Crystal  System  Functional  Remark  log10 of the upper-bound first-order rate constant (s⁻¹) at 300 °C under 100 Pa of N2
gas-phase reaction Al(CH3)2F → Al(CH3)2 + F  -  a collision-limit estimate on ωB97M(2)//PBE0-D3(BJ) with Lindemann falloff  not checked against measurements  -44.2
gas-phase reaction Al(Me-amd)I2 → AlI2 + Me-amd  Me-amd: N,N'-dimethylacetamidinate  a collision-limit estimate on CCSD(T)//PBE0-D3(BJ) with Lindemann falloff  not checked against measurements; the program warned about an electronic state  -27.6
gas-phase reaction Hdmap → CH3NCH2CH(CH3)OH + CH3  Hdmap: 1-dimethylamino-2-propanol  a collision-limit estimate on r²SCAN-D4//PBE0-D3(BJ) with Lindemann falloff  not checked against measurements  -6.4
gas-phase reaction Mo(PhMe)2 → Mo(cyclo[C(CH2)CHCHCHCHCH])(PhMe) + H  -  a collision-limit estimate on PBE0-D3(BJ) with Lindemann falloff  not checked against measurements  -14.6
gas-phase reaction Pt(MeCp)(CH3)3 → Pt(CH3)3 + MeCp  -  a collision-limit estimate on ωB97M(2)//PBE0-D3(BJ) with Lindemann falloff  not checked against measurements; far from the other functionals  -9.8
gas-phase reaction BH2N(C(CH3)(NCH3))(CH3) → BHN(C(CH3)(NCH3))(CH3) + H  -  a collision-limit estimate on CCSD(T)//PBE0-D3(BJ) with Lindemann falloff  not checked against measurements  -15.9
the gas-phase reaction AlH2(MeCp) → AlH(MeCp) + H  -  a collision-limit estimate on r²SCAN-D4//PBE0-D3(BJ) with Lindemann falloff  not checked against measurements  -12.3
the gas-phase reaction Al(C2H5)2F → Al(C2H5)F + C2H5  -  a collision-limit estimate on r²SCAN-D4//PBE0-D3(BJ) with Lindemann falloff  not checked against measurements  -6.9
the gas-phase reaction AlH2Br → AlH2 + Br  -  a collision-limit estimate on CCSD(T)//PBE0-D3(BJ) with Lindemann falloff  not checked against measurements  -26.7
the gas-phase reaction Al(dmap)I2 → AlI2 + dmap  dmap: 1-dimethylamino-2-propoxide  a collision-limit estimate on ωB97M-V//PBE0-D3(BJ) with Lindemann falloff  not checked against measurements  -32.2
gas-phase reaction cyclo[C(CH2CH3)(SiH3)CHCHCHCH] → cyclo[C(SiH3)CHCHCHCH] + C2H5  -  a collision-limit estimate on r²SCAN-D4//PBE0-D3(BJ) with Lindemann falloff  not checked against measurements  -2.8
gas-phase reaction Ir(EtCp)(cod) → Ir(EtCp) + cod  cod: 1,5-cyclooctadiene  a collision-limit estimate on PBE0-D3(BJ) with Lindemann falloff  not checked against measurements; the products need a change of spin  -23.3
gas-phase reaction Al(CH3)2Cl → Al(CH3)2 + Cl  -  a collision-limit estimate on PBE0-D3(BJ) with Lindemann falloff  not checked against measurements  -29.4
gas-phase reaction CH3NHCCH → CH3NCCH + H  -  a collision-limit estimate on PBE0-D3(BJ) with Lindemann falloff  not checked against measurements  -13.3
gas-phase reaction AlH2Cl → AlH2 + Cl  -  a collision-limit estimate on CCSD(T)//PBE0-D3(BJ) with Lindemann falloff  not checked against measurements  -32.4
the gas-phase reaction RuH2(PF3)4 → Ru(PF3)4 + H2  -  a collision-limit estimate on r²SCAN-D4//PBE0-D3(BJ) with Lindemann falloff  not checked against measurements  2.6
gas-phase reaction Al(N(CH3)2)2(iPr-amd) → Al(N(CH3)2)2 + iPr-amd  iPr-amd: N,N'-diisopropylacetamidinate  a collision-limit estimate on r²SCAN-D4//PBE0-D3(BJ) with Lindemann falloff  not checked against measurements  -21.8
the gas-phase reaction BH2OH → BH2O + H  -  a collision-limit estimate on ωB97M(2)//PBE0-D3(BJ) with Lindemann falloff  not checked against measurements  -24.5
gas-phase reaction MoOF2 → MoOF + F  -  a collision-limit estimate on CCSD(T)//PBE0-D3(BJ) with Lindemann falloff  not checked against measurements  -34.2
the gas-phase reaction CH3CH(CH3)NCCH2 → CH3CHCH3 + CH2CN  -  a collision-limit estimate on ωB97M(2)//PBE0-D3(BJ) with Lindemann falloff  not checked against measurements  -1.3
gas-phase reaction Si(CH3)3(OCH(CH2N(CH3)2)(CH3)) → Si(CH3)3(OCH(CH2NCH3)(CH3)) + CH3  -  a collision-limit estimate on r²SCAN-D4//PBE0-D3(BJ) with Lindemann falloff  not checked against measurements  -6.1
gas-phase reaction Al(CH3CH(CH2)CH3)2(MeCp) → Al(CH3CH(CH2)CH3)(MeCp) + CH3CH(CH2)CH3  -  a collision-limit estimate on ωB97M(2)//PBE0-D3(BJ) with Lindemann falloff  not checked against measurements  -7.9
gas-phase reaction Ir(Me-amd)(CO)2 → Ir(CO)2 + Me-amd  Me-amd: N,N'-dimethylacetamidinate  a collision-limit estimate on ωB97M-V//PBE0-D3(BJ) with Lindemann falloff  not checked against measurements; unsure, as CCSD(T) disagrees; spin-orbit coupling is treated only roughly  -17.2
gas-phase reaction Al(dmap)I2 → Al(dmap)I + I  dmap: 1-dimethylamino-2-propoxide  a collision-limit estimate on PBE0-D3(BJ) with Lindemann falloff  not checked against measurements  -15.5